## GdPt₂Si (Pnma, orthorhombic)
DFT (r2SCAN) results
nearest neighbours (Pt–Si): 2.48 Å
nearest neighbours (Gd–Pt): 2.98 Å

## LaPdZn₃ (Cmcm, orthorhombic)
DFT (r2SCAN) results
nearest neighbours (Pd–Zn): 2.51 Å
nearest neighbours (Zn–Zn): 2.55 Å
nearest neighbours (La–Pd): 3.03 Å

## LaIrSiP (P4/nmm)
DFT (r2SCAN) results
nearest neighbours (Si–P): 2.23 Å
nearest neighbours (Ir–Si): 2.39 Å
nearest neighbours (La–P): 2.99 Å

## MnIBr₂ (Cm, monoclinic)
r2SCAN+U+rVV10 results
nearest neighbours (Mn–Br): 2.53 Å
nearest neighbours (Mn–I): 2.79 Å

## Ti₃AuZn₂ (P4/mmm, tetragonal)
DFT (r2SCAN) results
nearest neighbours (Ti–Zn): 2.77 Å
nearest neighbours (Au–Au): 2.86 Å

## Ni₂RhPt₃ (P4/mmm, tetragonal)
DFT (r2SCAN) results
nearest neighbours (Ni–Pt): 2.62 Å
nearest neighbours (Rh–Rh): 2.71 Å

## CsInMo₂O₈ (P-3m1, trigonal)
DFT (r2SCAN) results
nearest neighbours (Mo–O): 1.72 Å
nearest neighbours (In–O): 2.13 Å
nearest neighbours (Cs–O): 3.26 Å

## YScPd2 (P4/mmm)
DFT (r2SCAN) results
nearest neighbours (Sc–Pd): 2.85 Å
nearest neighbours (Y–Pd): 3.04 Å

## Ca3Pd3Ga8 (C2/m)
DFT (r2SCAN) results
nearest neighbours (Pd–Ga): 2.52 Å
nearest neighbours (Ca–Ga): 2.96 Å

## KNaCuBr₄ (P-1, triclinic)
r2SCAN+rVV10 results
nearest neighbours (Cu–Br): 2.34 Å
nearest neighbours (Na–Br): 2.90 Å
nearest neighbours (K–Br): 3.18 Å

## VFeZn₂ (I4/mmm, tetragonal)
DFT (r2SCAN) results
nearest neighbours (V–Fe): 2.49 Å
nearest neighbours (Fe–Zn): 2.55 Å
nearest neighbours (Zn–Zn): 2.61 Å

## Ba4Te3Se (Pmmm)
r2SCAN+rVV10 results
nearest neighbours (Ba–Se): 3.37 Å
nearest neighbours (Ba–Te): 3.44 Å

## Ti₂Mn₃Sb₂ (R3m, rhombohedral)
DFT (r2SCAN) results
nearest neighbours (Mn–Sb): 2.66 Å
nearest neighbours (Ti–Mn): 2.68 Å

## ZrAlGe (Cmcm)
DFT (r2SCAN) results
nearest neighbours (Al–Al): 2.74 Å
nearest neighbours (Zr–Ge): 2.75 Å

## Y₃Pt₇Ge₂ (Cmmm, orthorhombic)
DFT (r2SCAN) results
nearest neighbours (Pt–Ge): 2.40 Å
nearest neighbours (Y–Pt): 2.87 Å

## NiPdAs (P4/nmm)
DFT (r2SCAN) results
nearest neighbours (Ni–As): 2.37 Å
nearest neighbours (Pd–As): 2.45 Å